First-principles data

Compound, Space group, Method, N(E) within ~0.2 eV of E_F [states/eV per atom], Average Fermi velocity [10⁵ m/s]
TaPt2Al, P4/mmm, r²SCAN+rVV10, 0.605, 4.834
ScZrRhCu, "F-43m, cubic", PBEsol, 0.746, 3.925